Calculated properties

RPBE on r2SCAN geometries predicts that vacancy-assisted zirconium migration in tetragonal Nb4N3 (I4/mmm) (substituting for Nb, as a complex with a vacant Nb site) (remark: not checked against measurements) has a binding energy of the solute–vacancy pair (positive values mean binding) of 0.05 eV.